Computed values

N-type conduction in orthorhombic intermetallic SrCaZnBi₂ (Cmc2₁, no. 36) was studied in HSE06 with spin–orbit coupling, where its thermoelectric power (TEP) at 900 K with doping of 1e+18 per cubic centimetre equals -24 μV/K, its thermoelectric power (TEP) at 900 K with doping of 1e+19 per cubic centimetre equals -34 μV/K, its thermoelectric power (TEP) at 900 K with doping of 1e+20 per cubic centimetre equals -94 μV/K and its thermoelectric power (TEP) at 900 K with doping of 1e+21 per cubic centimetre equals -51 μV/K.

Holes in Y2Ag2TeSe3 (Cm) was studied in HSE06 with spin–orbit coupling, where its thermoelectric power (TEP) at 900 K with doping of 1e+18 per cubic centimetre equals 546 μV/K, its thermoelectric power (TEP) at 900 K with doping of 1e+19 per cubic centimetre equals 351 μV/K, its thermoelectric power (TEP) at 900 K with doping of 1e+20 per cubic centimetre equals 177 μV/K and its thermoelectric power (TEP) at 900 K with doping of 1e+21 per cubic centimetre equals 100 μV/K.

Within HSE06 with spin–orbit coupling, n-type conduction in tetragonal Ag₂Bi₂O₂SeS (P4mm, no. 99) is found to have a thermoelectric power (TEP) at 900 K with doping of 1e+18 per cubic centimetre of -462 μV/K, a thermoelectric power (TEP) at 900 K with doping of 1e+19 per cubic centimetre of -299 μV/K and a thermoelectric power (TEP) at 900 K with doping of 1e+20 per cubic centimetre of -142 μV/K.

Electrons in Rh(SO4)F (P-1) was studied in r²SCAN with spin–orbit coupling, where its thermoelectric power (TEP) at 900 K with doping of 1e+18 per cubic centimetre equals -821 μV/K, its thermoelectric power (TEP) at 900 K with doping of 1e+19 per cubic centimetre equals -629 μV/K, its thermoelectric power (TEP) at 900 K with doping of 1e+20 per cubic centimetre equals -431 μV/K and its thermoelectric power (TEP) at 900 K with doping of 1e+21 per cubic centimetre equals -233 μV/K.

Within r²SCAN with spin–orbit coupling, n-type conduction in trigonal potassium nickel(IV) periodate (P312, no. 149) (remark: The electrons are so heavy that they may hop rather than move in bands, which the calculation assumes) is found to have a thermoelectric power (TEP) at 900 K with doping of 1e+18 per cubic centimetre of -832 μV/K, a thermoelectric power (TEP) at 900 K with doping of 1e+19 per cubic centimetre of -635 μV/K, a thermoelectric power (TEP) at 900 K with doping of 1e+20 per cubic centimetre of -436 μV/K and a thermoelectric power (TEP) at 900 K with doping of 1e+21 per cubic centimetre of -236 μV/K.

P-type transport in orthorhombic Ag₄Bi₂O₅ (silver bismuth oxide) (Pnna, no. 52) was studied in r²SCAN with spin–orbit coupling, where its thermoelectric power (TEP) at 900 K with doping of 1e+18 per cubic centimetre equals 801 μV/K, its thermoelectric power (TEP) at 900 K with doping of 1e+19 per cubic centimetre equals 602 μV/K, its thermoelectric power (TEP) at 900 K with doping of 1e+20 per cubic centimetre equals 404 μV/K and its thermoelectric power (TEP) at 900 K with doping of 1e+21 per cubic centimetre equals 207 μV/K.

Within r²SCAN with spin–orbit coupling, n-type conduction in orthorhombic SrSi₂O₅ (Cmce, no. 64) is found to have a thermoelectric power (TEP) at 900 K with doping of 1e+18 per cubic centimetre of -536 μV/K, a thermoelectric power (TEP) at 900 K with doping of 1e+19 per cubic centimetre of -339 μV/K and a thermoelectric power (TEP) at 900 K with doping of 1e+20 per cubic centimetre of -156 μV/K.

Within HSE06 with spin–orbit coupling, n-type conduction in monoclinic zinc tantalate (C2/m, no. 12) is found to have a thermoelectric power (TEP) at 900 K with doping of 1e+18 per cubic centimetre of -848 μV/K, a thermoelectric power (TEP) at 900 K with doping of 1e+19 per cubic centimetre of -649 μV/K, a thermoelectric power (TEP) at 900 K with doping of 1e+20 per cubic centimetre of -451 μV/K and a thermoelectric power (TEP) at 900 K with doping of 1e+21 per cubic centimetre of -253 μV/K.

Within r²SCAN with spin–orbit coupling, p-type transport in monoclinic SrTaF₇ (strontium tantalum fluoride) (P2₁/m, no. 11) (remark: The holes are so heavy that they may hop rather than move in bands, which the calculation assumes) is found to have a thermoelectric power (TEP) at 900 K with doping of 1e+18 per cubic centimetre of 858 μV/K, a thermoelectric power (TEP) at 900 K with doping of 1e+19 per cubic centimetre of 660 μV/K, a thermoelectric power (TEP) at 900 K with doping of 1e+20 per cubic centimetre of 462 μV/K and a thermoelectric power (TEP) at 900 K with doping of 1e+21 per cubic centimetre of 265 μV/K.

Electrons in HfO2 (Pbca) was studied in r²SCAN with spin–orbit coupling, where its thermoelectric power (TEP) at 900 K with doping of 1e+18 per cubic centimetre equals -720 μV/K, its thermoelectric power (TEP) at 900 K with doping of 1e+19 per cubic centimetre equals -522 μV/K, its thermoelectric power (TEP) at 900 K with doping of 1e+20 per cubic centimetre equals -326 μV/K and its thermoelectric power (TEP) at 900 K with doping of 1e+21 per cubic centimetre equals -150 μV/K.

Electrons in Sr6Te3SeS2 (C2/m) was studied in HSE06 with spin–orbit coupling, where its thermoelectric power (TEP) at 900 K with doping of 1e+18 per cubic centimetre equals -626 μV/K, its thermoelectric power (TEP) at 900 K with doping of 1e+19 per cubic centimetre equals -428 μV/K, its thermoelectric power (TEP) at 900 K with doping of 1e+20 per cubic centimetre equals -234 μV/K and its thermoelectric power (TEP) at 900 K with doping of 1e+21 per cubic centimetre equals -77 μV/K.

Within HSE06 with spin–orbit coupling, n-type conduction in anti-NiAs-type niobium nitride is found to have a thermoelectric power (TEP) at 900 K with doping of 1e+18 per cubic centimetre of 20 μV/K, a thermoelectric power (TEP) at 900 K with doping of 1e+19 per cubic centimetre of 20 μV/K, a thermoelectric power (TEP) at 900 K with doping of 1e+20 per cubic centimetre of 20 μV/K and a thermoelectric power (TEP) at 900 K with doping of 1e+21 per cubic centimetre of 16 μV/K.